Computed values

Task: estimate the HSE06 (partly with r²SCAN force constants) + T-matrix and Boltzmann transport result for an interstitial B atom (B_i) in 4H-SiC (P6_3mc, no. 186) (4H phase, 1 × 10^20 cm^-3 of defects with charge +3, ignoring scattering by free carriers, mean over crystal directions) (remark: the same calculation in r2SCAN missed its lab check on dopants that give free carriers; the defect's scattering is probably a little low; from a small supercell, whose images affect the defect strongly).
Answer: phonon thermal conductivity at 300 K including only the defect's force-constant perturbation and not its mass 349 W/(m·K)

Task: estimate the r²SCAN + T-matrix and Boltzmann transport result for a vacancy on the O sublattice of ZnInGaO4 (R3m, no. 160) (ordered structure, O site coordinated by 1 Ga and 3 In, +2 charge state, electron-phonon scattering neglected, defect concentration 1×10²⁰ cm⁻³, directionally averaged) (remark: this method missed its lab check on dopants that give free carriers; the defect's scattering is probably a little low; the real, disordered material conducts heat much less well; a lower structure may have been missed; this charge state may not be the stable one).
Answer: phonon thermal conductivity at 300 K with mean free paths limited to 20 nm by boundary scattering 4.95 W/(m·K), phonon thermal conductivity at 300 K with mean free paths limited to 100 nm by boundary scattering 8.38 W/(m·K) and phonon thermal conductivity at 300 K with mean free paths limited to 1000 nm by boundary scattering 14.2 W/(m·K)

Task: estimate the r²SCAN + T-matrix and Boltzmann transport result for Re on Al's site in wurtzite AlN (P63mc) (charge +2, 2 unpaired electrons, no free-carrier scattering, 1e20 defects/cm³, averaged over directions) (remark: this method missed its lab check on dopants that give free carriers; the defect's scattering is probably a little low; leaves out scattering by the defect's spin or reorientation).
Answer: κ_lat at 300 K with the defect modeled as a pure force-constant perturbation 208 W/(m·K)

Q: What does HSE06 (partly with r²SCAN force constants) + T-matrix and Boltzmann transport give for an interstitial Fe atom (Fe_i) in periclase (MgO) (defect density 1e20 cm-3, +1 charge state, 3 unpaired spins, electron-phonon scattering not included) (remark: the same calculation in r2SCAN missed its lab check on dopants that give free carriers; the defect's scattering is probably a little low; leaves out scattering by the defect's spin or reorientation; rough, as an atom is too loosely held to be harmonic)?
A: The phonon thermal conductivity at 300 K with mean free paths limited to 20 nm by boundary scattering is 14.1 W/(m·K), the phonon thermal conductivity at 300 K with mean free paths limited to 100 nm by boundary scattering is 20.3 W/(m·K) and the phonon thermal conductivity at 300 K with mean free paths limited to 1000 nm by boundary scattering is 25.4 W/(m·K).